When a vanadium-for-germanium substitution in rutile GeO2 (charge -1, spin 1, about D2h symmetry, nucleus: Ge with 6 O at 1.84 to 1.93 Å, 2.87 Å from the atom with the most spin, mean of 2 alike) is calculated with hybrid DFT (HSE06), the germanium-73 quadrupole coupling constant (QCC) is -25.3 MHz, the asymmetry parameter η is 0.36, the Voronoi atomic spin population ρ is 0.007 electrons, the s-orbital spin population in the atom's PAW sphere is 0.007 electrons and the p-orbital spin population in the atom's PAW sphere is 0.002 electrons.